{"compound": "Ti4SnPN2", "space_group": "P-6m2", "system": "(11-20) face, film thickness 4.7 Å", "method": "HSE06", "density of electronic states g(E) within roughly 0.2 eV on either side of the Fermi level [states/eV per atom]": 0.441}
{"compound": "LaYBiTe", "space_group": "R3m", "system": "(11-20) surface, 9.0 Å film", "method": "r²SCAN", "density of electronic states g(E) within roughly 0.2 eV on either side of the Fermi level [states/eV per atom]": 0.579}